With r2SCAN, we obtain for an O vacancy occupied by a single H atom in amorphous In-Ga-Sn-O (In:Ga:Sn = 4:1:1) (Ga–H–In bridge in charge state +1, Ga–H 1.66 Å, H–In 2.13 Å, min. H···O separation 2.74 Å) (remark: a learned potential made the glass; this method's wavenumbers just missed their lab check) a highest harmonic vibrational frequency of H of 1489 1/cm and a Bader charge on H of -0.45 e.

Calculations on an O vacancy occupied by a single H atom in amorphous In-Ga-Zn-O (In:Ga:Zn = 2:1:2) (Ga–H–Zn bridge in charge state -1, Ga–H 1.67 Å, H–Zn 1.75 Å, min. H···O separation 2.64 Å) with r2SCAN (remark: a learned potential made the glass; this method's wavenumbers just missed their lab check) yield a highest harmonic vibrational frequency of H of 1584 1/cm and a Bader charge on H of -0.47 e.

With r2SCAN, we obtain for an O vacancy occupied by a single H atom in amorphous In-Ga-Zn-O (In:Ga:Zn = 2:1:3) (Zn–H–In bridge in charge state +1, Zn–H 1.74 Å, H–In 1.79 Å, min. H···O separation 2.54 Å) (remark: a learned potential made the glass; this method's wavenumbers just missed their lab check) a highest harmonic vibrational frequency of H of 1673 1/cm and a Bader charge on H of -0.42 e.

Calculations on H at an interstitial site in amorphous In-Ga-Zn oxide (In:Ga:Zn = 1:3:6 at. ratio) (total charge -1, r(H–Zn)₁ = 1.63 Å, r(H–Zn)₂ = 1.71 Å, r(H···O) = 2.42 Å to the nearest O) with r2SCAN (remark: a learned potential made the glass; this method's wavenumbers just missed their lab check) yield a highest harmonic vibrational frequency of H of 1773 1/cm and a Bader charge on H of -0.47 e.

Calculations on an O vacancy occupied by a single H atom in amorphous In-Ga-Zn-O (In:Ga:Zn = 1:2:1) (Ga-bound H in charge state +1, bond length 1.57 Å, min. H···O separation 2.72 Å) with r2SCAN (remark: a learned potential made the glass; this method's wavenumbers just missed their lab check) yield a highest harmonic vibrational frequency of H of 1858 1/cm and a Bader charge on H of -0.41 e.

With r2SCAN, we obtain for H_O (one H on an O site) in amorphous InGaZnO4 (Zn–H–In bridge in charge state +1, Zn–H 1.80 Å, H–In 1.92 Å, min. H···O separation 2.60 Å) (remark: a learned potential made the glass; this method's wavenumbers just missed their lab check) a highest harmonic vibrational frequency of H of 1320 1/cm and a Bader charge on H of -0.47 e.

Calculations on an O vacancy occupied by a single H atom in amorphous In-Ga-Zn-O (In:Ga:Zn = 2:1:1) (In-bound H in charge state -1, bond length 1.74 Å, min. H···O separation 2.55 Å) with r2SCAN (remark: a learned potential made the glass; this method's wavenumbers just missed their lab check) yield a highest harmonic vibrational frequency of H of 1722 1/cm and a Bader charge on H of -0.36 e.

Calculations on interstitial H in amorphous Ga-Zn oxide (Ga:Zn = 1:5) (charge -1, with H bonded to Zn at 1.64 Å, Zn at 1.72 Å, and 2.30 Å from the nearest O) with r2SCAN (remark: a learned potential made the glass; this method's wavenumbers just missed their lab check) yield a highest harmonic vibrational frequency of H of 1487 1/cm and a Bader charge on H of -0.37 e.

Calculations on H at an interstitial site in amorphous In-Ga-Zn oxide (In:Ga:Zn = 5:1:6 at. ratio) (total charge -1, r(H–Zn)₁ = 1.75 Å, r(H–Zn)₂ = 1.80 Å, r(H···O) = 2.55 Å to the nearest O) with r2SCAN (remark: a learned potential made the glass; this method's wavenumbers just missed their lab check) yield a highest harmonic vibrational frequency of H of 1153 1/cm and a Bader charge on H of -0.46 e.

Calculations on an O vacancy holding one H in amorphous Ga-Zn oxide (Ga:Zn = 5:1) (charge -1, with H bonded to Ga at 1.54 Å, Ga at 2.07 Å, and 2.55 Å from the nearest O) with r2SCAN (remark: a learned potential made the glass; this method's wavenumbers just missed their lab check) yield a highest harmonic vibrational frequency of H of 2015 1/cm and a Bader charge on H of -0.46 e.

With r2SCAN, we obtain for a single H substituting for one O in amorphous In–Ga oxide of composition In:Ga = 2:1 (charge state +1, H–In bond lengths 1.91, 2.14 and 2.40 Å, nearest H–O distance 2.41 Å) (remark: a learned potential made the glass; this method's wavenumbers just missed their lab check) a highest harmonic vibrational frequency of H of 1255 1/cm and a Bader charge on H of -0.47 e.

With r2SCAN, we obtain for an O vacancy occupied by a single H atom in amorphous In-Ga-Zn-O (In:Ga:Zn = 1:1:2) (Zn–H–In bridge in charge state +1, Zn–H 1.75 Å, H–In 1.90 Å, min. H···O separation 2.97 Å) (remark: a learned potential made the glass; this method's wavenumbers just missed their lab check) a highest harmonic vibrational frequency of H of 1358 1/cm and a Bader charge on H of -0.46 e.

With r2SCAN, we obtain for hydrogen interstitial (H_i) in amorphous In-Zn oxide with In:Zn = 5:1 (charge state -1, H–Zn bond 1.70 Å, H–In bonds 1.90 and 2.26 Å, shortest H–O distance 2.35 Å) (remark: a learned potential made the glass; this method's wavenumbers just missed their lab check) a highest harmonic vibrational frequency of H of 1428 1/cm and a Bader charge on H of -0.45 e.

Calculations on a single H substituting for one O in amorphous In–Zn oxide of composition In:Zn = 1:3 (Zn-bound H in charge state -1, bond length 1.58 Å, min. H···O separation 2.69 Å) with r2SCAN (remark: a learned potential made the glass; this method's wavenumbers just missed their lab check) yield a highest harmonic vibrational frequency of H of 1695 1/cm and a Bader charge on H of -0.45 e.

With r2SCAN, we obtain for H at an interstitial site in amorphous In-Ga-Zn oxide (In:Ga:Zn = 4:1:1 at. ratio) (total charge -1, r(H–In)₁ = 1.75 Å, r(H–In)₂ = 2.05 Å, r(H···O) = 2.25 Å to the nearest O) (remark: a learned potential made the glass; this method's wavenumbers just missed their lab check) a highest harmonic vibrational frequency of H of 1720 1/cm and a Bader charge on H of -0.38 e.

With r2SCAN, we obtain for hydrogen interstitial (H_i) in amorphous In-Ga oxide with In:Ga = 1:2 (total charge -1, r(H–Ga)₁ = 1.63 Å, r(H–Ga)₂ = 1.78 Å, r(H···O) = 2.32 Å to the nearest O) (remark: a learned potential made the glass; this method's wavenumbers just missed their lab check) a highest harmonic vibrational frequency of H of 1846 1/cm and a Bader charge on H of -0.48 e.

With r2SCAN, we obtain for hydrogen interstitial (H_i) in amorphous In-Ga oxide with In:Ga = 1:1 (charge -1, with H bonded to In at 1.78 Å, Ga at 2.05 Å, In at 2.30 Å, and 2.34 Å from the nearest O) (remark: a learned potential made the glass; this method's wavenumbers just missed their lab check) a highest harmonic vibrational frequency of H of 1654 1/cm and a Bader charge on H of -0.45 e.

Calculations on an O vacancy occupied by a single H atom in amorphous In-Ga-Zn-O (In:Ga:Zn = 4:2:3) (Zn–H–In bridge in charge state -1, Zn–H 1.64 Å, H–In 2.03 Å, min. H···O separation 2.68 Å) with r2SCAN (remark: a learned potential made the glass; this method's wavenumbers just missed their lab check) yield a highest harmonic vibrational frequency of H of 1566 1/cm and a Bader charge on H of -0.47 e.

Calculations on a single H substituting for one O in amorphous Ga–Zn oxide of composition Ga:Zn = 1:2 (Zn-bound H in charge state -1, bond length 1.56 Å, min. H···O separation 2.84 Å) with r2SCAN (remark: a learned potential made the glass; this method's wavenumbers just missed their lab check) yield a highest harmonic vibrational frequency of H of 1752 1/cm and a Bader charge on H of -0.37 e.

Calculations on a single H substituting for one O in amorphous Ga–Zn oxide of composition Ga:Zn = 1:1 (Ga–H–Zn bridge in charge state -1, Ga–H 1.59 Å, H–Zn 2.18 Å, min. H···O separation 2.81 Å) with r2SCAN (remark: a learned potential made the glass; this method's wavenumbers just missed their lab check) yield a highest harmonic vibrational frequency of H of 1740 1/cm and a Bader charge on H of -0.43 e.

Calculations on an O vacancy holding one H in amorphous In-Ga-Zn oxide (In:Ga:Zn = 1:3:2) (charge -1, with H bonded to Ga at 1.60 Å, Zn at 1.96 Å, and 2.74 Å from the nearest O) with r2SCAN (remark: a learned potential made the glass; this method's wavenumbers just missed their lab check) yield a highest harmonic vibrational frequency of H of 1735 1/cm and a Bader charge on H of -0.43 e.

With r2SCAN, we obtain for an O vacancy holding one H in amorphous In-Ga-Zn oxide (In:Ga:Zn = 5:1:3) (charge -1, with H bonded to Zn at 1.65 Å, Zn at 1.65 Å, and 2.65 Å from the nearest O) (remark: a learned potential made the glass; this method's wavenumbers just missed their lab check) a highest harmonic vibrational frequency of H of 1730 1/cm and a Bader charge on H of -0.45 e.

Calculations on interstitial hydrogen in amorphous Ga2O3 (total charge -1, r(H–Ga)₁ = 1.63 Å, r(H–Ga)₂ = 1.78 Å, r(H···O) = 2.38 Å to the nearest O) with r2SCAN (remark: a learned potential made the glass; this method's wavenumbers just missed their lab check) yield a highest harmonic vibrational frequency of H of 1733 1/cm and a Bader charge on H of -0.48 e.

With r2SCAN, we obtain for a single H substituting for one O in amorphous In–Zn oxide of composition In:Zn = 1:5 (Zn–H–In bridge in charge state +1, Zn–H 1.82 Å, H–In 2.04 Å, min. H···O separation 2.69 Å) (remark: a learned potential made the glass; this method's wavenumbers just missed their lab check) a highest harmonic vibrational frequency of H of 1044 1/cm and a Bader charge on H of -0.50 e.